DFT results

hexagonal Pb2PtLi6 (P-62m) / MACE-MPA-0 (machine-learned potential) (remark: without LO-TO splitting) / maximum zone-center phonon frequency (no LO-TO splitting): 325 cm-1
rhombohedral ordered Cd0.25Hg0.25Zn0.5Te (R3m) / PET-OMAD-S (machine-learned potential) (remark: without LO-TO splitting) / maximum zone-center phonon frequency (no LO-TO splitting): 184 cm-1
β-Li3N, +0.75% biaxial strain in the (10-10) plane / LDA (remark: without LO-TO splitting) / maximum zone-center phonon frequency (no LO-TO splitting): 628 cm-1
PbGe3 (P3m1), on the lattice of SnGe3 / SevenNet-l3i5 (machine-learned potential) (remark: without LO-TO splitting) / maximum zone-center phonon frequency (no LO-TO splitting): 241 cm-1